diffusion of the pair of substitutional As and a vacancy on Si sites along the coincidence interface of C54 TiSi2(001) with Si-terminated 3C-SiC(111), matched at 3:7 surface cells, rotated by 10.7°, SiC strained by 1.6% and 1%, with a the shortest axis and c the longest | RPBE (remark: the same calculation in r2SCAN missed its lab check; an idealized interface) | segregation energy referenced to the identical defect in bulk TiSi2 (negative values favor segregation): -1.93 eV
diffusion of O on interstitial sites along the (101) twin boundary in TiSi2 of C54 type, with a the shortest axis and c the longest | RPBE (remark: not checked against measurements) | segregation energy referenced to the identical defect in bulk TiSi2 (negative values favor segregation): -0.40 eV
diffusion of the Si self-interstitial along the coincidence interface of C54 TiSi2(001) with N-terminated wurtzite AlN(000-1), matched at 4:9 surface cells, rotated by 0.1°, AlN strained by 2.5% and 1.9%, with a the shortest axis and c the longest | r²SCAN (remark: this method missed its lab check; an idealized interface) | segregation energy referenced to the identical defect in bulk TiSi2 (negative values favor segregation): -2.94 eV
diffusion of the interstitial C along the coincidence interface of C54 TiSi2(001) with Ti-terminated TiN(111), matched at 7:19 surface cells, rotated by 4.2°, TiN strained by -3.1% and -3.6%, with a the shortest axis and c the longest | r²SCAN (remark: this method missed its lab check; an idealized interface; the host has moments that may be an artifact; not relaxed in its magnetic state; the interface was relaxed in a higher electronic state) | segregation energy referenced to the identical defect in bulk TiSi2 (negative values favor segregation): -2.47 eV